When ScIrAl (P-62m) is calculated with N12, the formation energy is -0.91 eV/atom.

We ran DFT (PBEsol) on BaCu3O4 (Cmmm) and found that its density of states within about 0.2 eV of the Fermi level is 0.338 states/eV per atom and its spin polarisation near the Fermi level is 1.69 %.

We ran DFT (LDA) on CoNi2Si4 (R-3m) (at the lattice parameters of PtNi2Si4) and found that its density of states within about 0.2 eV of the Fermi level is 0.416 states/eV per atom.

When Mn3Sn (P6_3/mmc) is calculated with PBEsol+DMFT, the largest lasting moment of a d shell in the paramagnet is 2.025 μB and the largest instantaneous moment of a d shell is 2.692 μB.

We ran MACE-MPA-0 (machine-learned potential) on LiZrPdTl (P-43m) and found that its shear modulus (Hill average) is 30.09 GPa, its Young's modulus (Hill average) is 80.04 GPa, its elastic constant C11 is 96.06 GPa, its elastic constant C12 is 69.70 GPa, its elastic constant C44 is 51.76 GPa and its Poisson's ratio (Hill average) is 0.330.

When BaMoS4 (I4_1/a) ((001) in-plane biaxial strain of +1.6%) is calculated with hybrid DFT (HSE06), the computed smallest direct gap is 2.012 eV, the energy relative to the unstrained cell is 1.815 meV/atom and the mean in-plane stress, positive in tension is 0.684 GPa.

When CuCdAlTe3 (Cm) is calculated with DFT (PBEsol), the bulk modulus is 51 GPa.

We ran hybrid DFT (HSE06) on CaMgSb (I4/mmm) (uniaxial strain ∥ [001]: -3%) and found that its density of states within about 0.2 eV of the Fermi level is 0.175 states/eV per atom.